First-principles data

When the etch step *Hf + *OH + HF(g) + NH3(g) → *Hf-F + H2O(g) + NH3(g) (HF turning OH into H2O, with NH3 as the proton's relay) on amorphous HfO2 surface bearing 6.7 OH per square nanometre (surface unit cell of 1.19 nm²) is calculated with RPBE//r²SCAN+rVV10 (remark: not checked against measurements; a better way to the gas may need less; one patch of a glass that a learned potential made; the product is barely a minimum), the energy to desorb both gaseous products is 0.93 eV.